Computed values

| compound | case | functional | remark | E_B(Al 2p3/2) − E_B(substrate Al 2p3/2) [eV] |
|---|---|---|---|---|
| AlN(0001) with 0.75 F per top-layer Al atom | surface Al atom (bonded to 3 N, and to S of the adsorbate; 1.8 Å below the adsorbate-free surface's top heavy atom) beside intact adsorbed EtSH, surface coverage 1.00 nm⁻² | PBEsol ΔSCF on r²SCAN+rVV10 geometries | its lab check passed, but had no case like this; the slab has an unscreened polarization field; the slab's own field lowers the top's lines by roughly 0.55 eV against the substrate's; a bond of the surface opens | 0.03 |
| amorphous Al2O3 surface at a coverage of 7.2 F atoms per nm² | surface Al atom (bonded to F and 4 O, and to As of the adsorbate; 1.8 Å below the adsorbate-free surface's top heavy atom) beside intact adsorbed AsH3, surface coverage 0.90 nm⁻² | PBEsol ΔSCF on r²SCAN+rVV10 geometries | its lab check passed, but had no case like this; one small patch, and a learned potential made the glass; the surface is metastable, as it has a lower form | 0.49 |